Q: What does MACE-MPA-0 (machine-learned potential) give for tetragonal Sc$_{4}$TiN$_{4}$ (space group I4/m, tetragonal)?
A: The C$_{44}$ is 116.9 GPa, the Hill-averaged Poisson ratio is 0.198, the polycrystalline longitudinal sound velocity is 8.605 km s⁻¹, the transverse elastic wave velocity in the polycrystal is 5.279 km s⁻¹ and the Debye characteristic temperature from elastic data is 747.7 K.

Q: What does PET-OMAD-S (machine-learned potential) give for tetragonal AgCu$_{2}$AsTe$_{4}$ (space group I-42m, tetragonal)?
A: The C$_{44}$ is 19.71 GPa, the Hill-averaged Poisson ratio is 0.370, the polycrystalline longitudinal sound velocity is 3.442 km s⁻¹, the transverse elastic wave velocity in the polycrystal is 1.564 km s⁻¹ and the Debye characteristic temperature from elastic data is 173.9 K.

Task: estimate the PET-MAD-S 1.6+D3(BJ) (machine-learned potential) result for tetragonal AgCuCdGeS$_{4}$ (space group I-4, tetragonal).
Answer: C$_{44}$ 26.35 GPa, Hill-averaged Poisson ratio 0.377, polycrystalline longitudinal sound velocity 4.378 km s⁻¹, transverse elastic wave velocity in the polycrystal 1.944 km s⁻¹ and Debye characteristic temperature from elastic data 237.0 K

Q: What does PET-OMat-S (machine-learned potential) give for tetragonal ScRuCoP$_{2}$ (space group I-4m2, tetragonal)?
A: The C$_{44}$ is 72.22 GPa, the Hill-averaged Poisson ratio is 0.296, the polycrystalline longitudinal sound velocity is 6.728 km s⁻¹, the transverse elastic wave velocity in the polycrystal is 3.622 km s⁻¹ and the Debye characteristic temperature from elastic data is 501.3 K.

Q: What does DFT (PBEsol) give for Mg2CdHg4Se7 (space group R3m)?
A: The C$_{44}$ is 12.47 GPa, the Hill-averaged Poisson ratio is 0.369, the polycrystalline longitudinal sound velocity is 3.276 km s⁻¹, the transverse elastic wave velocity in the polycrystal is 1.493 km s⁻¹ and the Debye characteristic temperature from elastic data is 165.1 K.

Task: estimate the MACE-MPA-0 (machine-learned potential) result for TaTi2C (space group P63/mmc) (remark: doubtful: the cell is unstable against strain in DFT).
Answer: C$_{44}$ 10.24 GPa, Hill-averaged Poisson ratio 0.439, polycrystalline longitudinal sound velocity 5.012 km s⁻¹, transverse elastic wave velocity in the polycrystal 1.658 km s⁻¹ and Debye characteristic temperature from elastic data 232.6 K

Task: estimate the EAM (force field) result for trigonal Ti$_{4}$CuAl$_{3}$ (space group P3m1, trigonal).
Answer: C$_{44}$ 18.37 GPa, Hill-averaged Poisson ratio 0.356, polycrystalline longitudinal sound velocity 5.268 km s⁻¹, transverse elastic wave velocity in the polycrystal 2.493 km s⁻¹ and Debye characteristic temperature from elastic data 325.4 K

Q: What does PET-OMat-S (machine-learned potential) give for TiNbGeC (space group P-6m2)?
A: The C$_{44}$ is 131.9 GPa, the Hill-averaged Poisson ratio is 0.247, the polycrystalline longitudinal sound velocity is 6.842 km s⁻¹, the transverse elastic wave velocity in the polycrystal is 3.966 km s⁻¹ and the Debye characteristic temperature from elastic data is 544.2 K.

Q: What does DFT (PBEsol) give for BeOsPb (space group I4mm)?
A: The C$_{44}$ is 71.83 GPa, the Hill-averaged Poisson ratio is 0.238, the polycrystalline longitudinal sound velocity is 4.145 km s⁻¹, the transverse elastic wave velocity in the polycrystal is 2.429 km s⁻¹ and the Debye characteristic temperature from elastic data is 320.8 K.

Q: What does MACE-MPA-0 (machine-learned potential) give for CsZnAs (space group P-6m2)?
A: The C$_{44}$ is 10.19 GPa, the Hill-averaged Poisson ratio is 0.236, the polycrystalline longitudinal sound velocity is 3.151 km s⁻¹, the transverse elastic wave velocity in the polycrystal is 1.851 km s⁻¹ and the Debye characteristic temperature from elastic data is 192.5 K.

Task: estimate the rVV10 result for BeMgSn2As4 (space group I-42m).
Answer: C$_{44}$ 37.62 GPa, Hill-averaged Poisson ratio 0.274, polycrystalline longitudinal sound velocity 4.446 km s⁻¹, transverse elastic wave velocity in the polycrystal 2.481 km s⁻¹ and Debye characteristic temperature from elastic data 277.8 K

Task: estimate the MACE-MPA-0 (machine-learned potential) result for hexagonal ScHf$_{3}$Ti$_{2}$ (space group P-62m, hexagonal).
Answer: C$_{44}$ 46.39 GPa, Hill-averaged Poisson ratio 0.299, polycrystalline longitudinal sound velocity 4.395 km s⁻¹, transverse elastic wave velocity in the polycrystal 2.352 km s⁻¹ and Debye characteristic temperature from elastic data 284.9 K